Simulation summary

compound  symmetry  system  functional  remark  result
fluorite-type cobalt disilicide  Fm3̄m  +1.5% biaxial strain in the (001) plane, other dimensions held  PBE  -  wavenumber of the lowest-lying optical phonon at the Brillouin zone centre (negative if imaginary) 300.3 cm-1
CrMo₅N₈W₂  Pm  -3% uniaxial strain along [010]  PBEsol  -  distance from Mo to its farthest first-shell neighbor 2.202 Å; average Poisson strain 0.701 %
GePb4C  Cm  -  PBEsol  -  electronic density of states near the Fermi level (within about 0.2 eV) 0.347 states/eV per atom
Cu₃In₂Sn₂  C2/m  -  PET-OMat-S (machine-learned potential)  doubtful  V/N 20 Å³ per atom
O₇ScSi₂Y  C2  +1% biaxial strain in the (010) plane  PET-OMAD-S+D3(BJ) (machine-learned potential)  -  V/N 12 Å³ per atom
GaAl3As3Sb  Ima2  -  PBEsol  -  energy relative to the ordered R3m structure 2.715 meV atom⁻¹; direction-averaged hole mass mh (harmonic mean) 0.182 m0
sodium auride  Fd3̄m  on the lattice of NaIn  PBEsol  without LO-TO splitting  ω_max(Γ) 192 cm-1
CoFe₄NiPt₂  Cm  -2.25% biaxial strain in the (001) plane  optB88-vdW  -  total magnetic moment per atom 1.6 μB per atom